Computed values

- Ta₂Mo₄C₃ (C2/m), C2/m ordering, 44% unlike pairs: PBEsol enthalpy of formation -0.31 eV per atom
- CrCu₃ (Pmmn): PBEsol (remark: not the ground state) enthalpy of formation 0.27 eV per atom